Computed values

Task: estimate the RPBE//r²SCAN+rVV10 result for the reaction PhSH → SPh* + H* (by S-H scission; PhSH = benzenethiol) on clean Mo(110) surface (1.12 nm² surface unit cell) (remark: not checked against measurements).
Answer: reaction energy before product desorption, relative to the separated reactants -3.05 eV

Q: What does RPBE//rev-vdW-DF2 give for the reaction RuCl(CO)2* → Ru(CO)2* + Cl* on Ru(0001) (remark: this method puts whole depositions too far uphill)?
A: The reaction energy for separately adsorbed reactants and products is -0.14 eV.